Simulation summary

r2SCAN ΔSCF on HSE06 geometries gives an O atom (bonded to 3 Al at 1.82 to 1.95 Å; 5.2 Å from the defect's centre; 3.3 Å into the amorphous Al2O3 from the interface at the Ga face (0001) of Al0.25Ga0.75N) at an O vacancy (charge +2; 4.8 Å into the amorphous Al2O3 from the interface at the Ga face (0001) of Al0.25Ga0.75N) in a stack of Al2O3 on (0001) Al0.25Ga0.75N (remark: atoms' shifts narrowly missed their lab check; one small model of the interface; the glass has partly ordered; includes a wider rearrangement of the stack) a ΔBE (O 1s, same atom, with defect minus without) of 1.21 eV.
r2SCAN ΔSCF predicts that Sn on Ga's site next to interstitial O in InGaZnO4 (space group P2/m) (Ga and Zn ordered in rows, charge -1, atom: O with 2 Zn at 1.87 to 1.88 Å, 1 Sn at 1.93 Å and 1 O at 2.44 Å, part of the defect) (remark: such values missed their lab check) has an O 1s binding energy minus its site-averaged value in the defect-free lattice of -2.14 eV, an initial-state term of ΔE_B(O 1s) (reference: mean over O sites in the perfect lattice) of -2.30 eV and a final-state relaxation contribution to the O 1s BE shift from the perfect-lattice O site average of 0.16 eV.
HSE06 ΔSCF predicts that an O atom (bonded to 3 Al at 1.73 to 1.88 Å; 3.7 Å from the defect's centre; 5.4 Å into the amorphous Al2O3 from the interface) at an O vacancy (charge 0; 4.4 Å into the amorphous Al2O3 from the interface) in a stack of a-Al2O3 on a-SiO2 (remark: atoms' shifts narrowly missed their lab check; one small model of the interface; includes a wider rearrangement of the stack; atoms move off their sites) has a ΔBE (O 1s, same atom, with defect minus without) of 0.78 eV.
RPBE ΔSCF on r2SCAN+rVV10 geometries predicts that an O atom (in O4Ru; bonded to Ru, and to Si and Ti of the surface; one of 4 alike) of reacted RuO4 (split into O3Ru (on Si and Ti) and O (on Si and Ti)) on clean C54-TiSi2(001) (coverage 0.64 per nm²) (remark: not checked against measurements; the thin slab distorts; the surface is metastable, as it has a lower form; other products may be lower) has a chemical shift of the oxygen 1s binding energy relative to oxygen bonded to ruthenium in RuO4 vapour, corrected by adding the work function of the adsorbate-free surface of -5.00 eV.
r2SCAN ΔSCF on r2SCAN+rVV10 geometries predicts that an O atom (in OH; bonded to H, and to 3 W of the surface; one of 2 alike) of reacted H2O2 (split into 2 × OH (on W)) on bare W(110) (coverage 0.88 per nm²) (remark: not checked against measurements; other products may be lower) has an O 1s core-level shift relative to O bonded to H and O in gas-phase H2O2 (adsorbate-free surface's work function added) of -3.22 eV, an initial-state part of the O 1s shift (relative to O bonded to H and O in gaseous H2O2, after adding the adsorbate-free surface's work function) of 1.11 eV and a final-state (screening) part of the O 1s shift (relative to O bonded to H and O in gaseous H2O2, after adding the adsorbate-free surface's work function) of -4.33 eV.
r2SCAN ΔSCF predicts that an O atom (of a hydroxyl; neighbours Zn at 2.09 Å (which has 5 O), In at 2.13 Å (6 O); H at 0.978 Å; 0.98 Å from the defect) at interstitial H (charge -1; as a hydroxyl; nearest metals In at 2.5 Å, In at 2.6 Å, Zn at 2.6 Å, Zn at 2.7 Å and In at 2.9 Å) in amorphous 5:1:6 indium-gallium-zinc oxide (remark: a learned potential made the glass; it may ionize in a larger cell; metals trap two of the electrons, and in HSE06 such forms are almost never as stable as charge +1; includes a lasting rearrangement of the glass; without the cell's charged background, about 0.2 eV higher per unit of positive charge) has an O 1s core-level shift (CLS) from the mean O binding energy in the pristine film of 0.31 eV.
r2SCAN ΔSCF on r2SCAN+rVV10 geometries predicts that an O atom (in C9H23HfN2O; bonded to C and Hf; accepting an H bond from O) of the adsorbed product of the step O-Hf(NEtMe)3* + iPrOH → O-Hf(NEtMe)2(OiPr)* + HNEtMe (earlier: Hf(NEtMe)4 binds at O-H and loses NEtMe as HNEtMe) on hydroxylated α-cristobalite SiO2(101) (single silanols, 4.9 OH/nm²) (coverage 0.61 per nm²) (remark: not checked against measurements; the product may have lower forms) has a core-level O 1s binding-energy shift (relative to O bonded to H and C in gaseous iPrOH) of -1.99 eV, an initial-state part of the O 1s shift (relative to O bonded to H and C in gaseous iPrOH) of 0.14 eV and a final-state (screening) part of the O 1s shift (relative to O bonded to H and C in gaseous iPrOH) of -2.13 eV.
LAK ΔSCF on r2SCAN geometries predicts that an O atom (neighbours Zn at 1.91 Å (which has 4 O), Zn at 1.97 Å (4 O), Zn at 2.07 Å (4 O), In at 2.20 Å (5 O); 2.55 Å from the defect) at interstitial H (charge -1; as H on metal; nearest metals Zn at 1.7 Å, In at 1.8 Å, Zn at 2.5 Å, In at 2.8 Å and Zn at 3.3 Å) in In-Zn-O in the amorphous phase (In:Zn at. ratio 1:1) (remark: not checked against measurements; a learned potential made the glass; usually not the lowest form at this charge; without the cell's charged background, about 0.2 eV higher per unit of positive charge) has an O 1s core-level shift (CLS) from the mean O binding energy in the pristine film of -0.19 eV.
HSE06 ΔSCF on r2SCAN geometries gives an O atom (neighbours Zn at 1.93 Å (which has 4 O), Zn at 1.95 Å (4 O), Zn at 2.01 Å (5 O), In at 2.45 Å (4 O); 3.71 Å from the defect) at an O vacancy holding one H (charge -1; as H on metal; the missing O was bonded to 1 In, 1 Ga and 2 Zn; nearest metals Ga at 1.9 Å, Zn at 2.0 Å, Zn at 2.3 Å, In at 2.9 Å and Zn at 3.5 Å) in amorphous In-Ga-Zn oxide (In:Ga:Zn = 1:3:6) (remark: not checked against measurements; a learned potential made the glass; it may ionize in a larger cell; metals trap two of the electrons, and in HSE06 such forms are almost never as stable as charge +1; without the cell's charged background, about 0.2 eV higher per unit of positive charge) an O 1s core-level shift (CLS) from the mean O binding energy in the pristine film of -1.16 eV.
HSE06 ΔSCF on r2SCAN geometries predicts that an O atom (neighbours In at 2.07 Å (which has 4 O), In at 2.15 Å (6 O), In at 2.20 Å (6 O); 2.83 Å from the defect) at an O vacancy (charge 0; the missing O was bonded to 2 In and 1 Ga; nearest metals Ga at 1.6 Å, In at 2.0 Å, In at 2.2 Å, Ga at 3.0 Å and In at 3.5 Å) in In-Ga-O in the amorphous phase (In:Ga at. ratio 3:1) (remark: not checked against measurements; a learned potential made the glass) has an O 1s core-level shift (CLS) from the mean O binding energy in the pristine film of -0.24 eV.
PBEsol ΔSCF on r2SCAN+rVV10 geometries gives an O atom (bonded to H and C, and to Ta of the surface) of intact adsorbed EtOH on bare cubic TaN(100), distorted (coverage 0.65 per nm²) (remark: not checked against measurements; the thin slab distorts; the surface is metastable, as it has a lower form; the slab is probably too thin, so it may be 0.4 eV off) a core-level O 1s binding-energy shift (relative to O bonded to H and C in gaseous EtOH, after adding the adsorbate-free surface's work function) of -0.89 eV.
HSE06 ΔSCF on r2SCAN geometries gives a missing O atom neighboring N incorporated on the O sublattice in β-gallium oxide (charge -1, on the O site with 3 Ga at 1.84 to 1.94 Å and the O site with 4 Ga at 1.87 to 2.07 Å, atom: O with 4 Ga at 1.85 to 2.14 Å, 2.7 Å from the defect) (remark: such values missed their lab check) an oxygen 1s core-electron binding energy minus its value at the same site in the defect-free lattice of -0.65 eV and an O 1s binding energy minus its site-averaged value in the defect-free lattice of -0.55 eV.
HSE06 ΔSCF predicts that an O atom (bonded to 1 H at 0.96 Å and 1 Si at 1.61 Å with an angle of 123°; 5.7 Å into the amorphous SiO2 from the interface) in a stack of SiO2 on (110)-oriented Si0.75Ge0.25 strained to match the silicon lattice (remark: atoms' shifts narrowly missed their lab check; one small model of the interface) has a ΔBE(O 1s) vs. the amorphous SiO2 interior mean of 0.31 eV.
HSE06 ΔSCF on r2SCAN geometries predicts that an O atom (neighbours Zn at 1.94 Å (which has 4 O), Zn at 2.02 Å (4 O), Zn at 2.05 Å (4 O), In at 2.14 Å (6 O)) in amorphous In-Ga-Zn oxide (In:Ga:Zn = 1:1:2) (defect-free, quenched sample 4) (remark: not checked against measurements; a learned potential made the glass) has an O 1s core-level shift (CLS) from the mean O binding energy in the pristine film of -0.35 eV.
r2SCAN ΔSCF on HSE06 geometries predicts that an O atom (bonded to 2 Si at 1.62 to 1.65 Å with an angle of 149°; 1.6 Å from the defect's centre; 0.3 Å into the Si from the interface) at a regular Si-Si bond with added 2 F (charge 0; 0.6 Å into the Si from the interface) in a stack of Si(001) with an overlayer of SiO2 (model 3) (remark: atoms' shifts narrowly missed their lab check; one small model of the interface; atoms move off their sites; includes this model's interface dipole) has an O 1s core-electron binding energy shift (ΔCEBE), zeroed at the interior average of the amorphous SiO2 film without the defect of -0.77 eV.
PBEsol ΔSCF on HSE06 geometries gives an O atom (bonded to 1 H at 0.97 Å, 1 Si at 1.65 Å and 1 In at 2.30 Å; bonded to the added H; 1.0 Å into the amorphous SiO2 from the interface) at interstitial H (charge +1; 1.8 Å into the amorphous SiO2 from the interface) in a stack of amorphous SiO2 on amorphous InGaZnO4 (remark: atoms' shifts narrowly missed their lab check; one small model of the interface; includes a wider rearrangement of the stack) a ΔBE (O 1s, same atom, with defect minus without) of 2.92 eV, an initial-state O 1s binding energy shift relative to the same atom in the defect-free structure of 2.24 eV and a screening part of the defect-induced O 1s core-level shift (same atom, with vs. without the defect) of 0.68 eV.
PBEsol ΔSCF on r2SCAN geometries predicts that O incorporated on the N sublattice neighboring Ge incorporated on the Si sublattice in β-silicon nitride (space group P63/m) (charge +1, on the N site with 3 Si at 1.73 Å, atom: O with 2 Si at 1.76 to 1.77 Å and 1 Ge at 1.93 Å, part of the defect) (remark: such values missed their lab check) has an O 1s core-level binding energy shift relative to substitutional O on the N site in charge state +1 of -0.30 eV.
HSE06 ΔSCF on r2SCAN geometries gives an O interstitial in hexagonal lanthanum oxide (charge 0, on the O site with 6 La at 2.73 Å, atom: O with 1 O at 1.46 Å and 4 La at 2.45 to 3.14 Å, part of the defect) (remark: such values missed their lab check) an O 1s binding energy minus its site-averaged value in the defect-free lattice of 2.87 eV.
HSE06 ΔSCF on r2SCAN geometries predicts that an O atom (of a hydroxyl; neighbours Zn at 1.89 Å (which has 4 O), Zn at 1.93 Å (4 O); H at 0.977 Å; 0.98 Å from the defect) at interstitial H (charge +1; as a hydroxyl; nearest metals Zn at 2.4 Å, Zn at 2.5 Å, Zn at 2.6 Å, In at 2.8 Å and In at 3.6 Å) in amorphous In-Ga-Zn oxide (In:Ga:Zn = 4:2:3) (remark: a learned potential made the glass; includes a lasting rearrangement of the glass; without the cell's charged background, about 0.2 eV higher per unit of positive charge) has an O 1s core-level shift (CLS) from the mean O binding energy in the pristine film of 0.93 eV.
r2SCAN ΔSCF on r2SCAN+rVV10 geometries predicts that an O atom (in C5H7O2; bonded to C, and to Hf of the surface; accepting an H bond from O) of reacted acetylacetone (enol) (split into C5H7O2 (on Hf) and H (on O)) on clean (001)-oriented monoclinic HfO2 surface (coverage 0.95 per nm²) (remark: not checked against measurements; the surface is metastable, as it has a lower form; other products may be lower) has an O 1s XPS chemical shift from O bound to C in gas-phase acetylacetone (Hacac) of 0.83 eV, an initial-state part of the O 1s shift (relative to O bonded to C in gaseous Hacac) of 2.13 eV and a final-state (screening) part of the O 1s shift (relative to O bonded to C in gaseous Hacac) of -1.30 eV.
HSE06 ΔSCF gives an O atom (bonded to 2 Si at 1.62 Å with an angle of 147°; 3.3 Å from the defect's centre; 2.5 Å into the amorphous SiO2 from the Si/SiO2 interface at the channel's upper face) at a Si dangling bond (backed by two Si and one O) with added OH (charge 0; 0.2 Å into the amorphous SiO2 from the Si/SiO2 interface at the channel's upper face) in a stack of HfO2/SiO2 on Si(001) (remark: atoms' shifts narrowly missed their lab check; one small model of the interface) an O 1s core-level shift relative to the mean binding energy inside the defect-free amorphous SiO2 on the channel's upper face of 0.15 eV.
PBEsol ΔSCF on HSE06 geometries gives an O atom (bonded to 3 Al at 1.74 to 1.81 Å; 4.7 Å into the amorphous Al2O3 from the interface) in a stack of a-Al2O3 on a-Si3N4 (remark: atoms' shifts narrowly missed their lab check; one small model of the interface) a ΔBE(O 1s) vs. the amorphous Al2O3 interior mean of 0.26 eV, an initial-state ΔBE(O 1s) vs. mean line in the a-Al2O3 interior of 0.17 eV and a core-hole screening contribution to the O 1s shift with respect to the average line in the interior of the amorphous Al2O3 of 0.09 eV.
r2SCAN ΔSCF on HSE06+D3(BJ) geometries predicts that an O atom (bonded to 5 Hf at 2.10 to 2.71 Å; 4.4 Å from the defect's centre; 4.7 Å into the amorphous HfO2 from the interface) at an O vacancy (charge +2; 2.1 Å into the amorphous HfO2 from the interface) in a stack of amorphous HfO2/monolayer MoS2 stack (remark: atoms' shifts narrowly missed their lab check; one small model of the interface) has an O 1s core-electron binding energy shift (ΔCEBE), zeroed at the interior average of the amorphous HfO2 film without the defect of 0.14 eV.
r2SCAN ΔSCF predicts that N on O's site in α-Al2O3 (space group R-3c) (charge -1, atom: O with 4 Al at 1.81 to 2.01 Å, 2.6 Å from the defect) (remark: such values missed their lab check) has an O 1s core-level shift relative to the perfect crystal of -0.76 eV, an O 1s initial-state CLS vs. defect-free bulk of -0.73 eV and a screening contribution to the O 1s binding-energy shift with respect to the pristine crystal of -0.03 eV.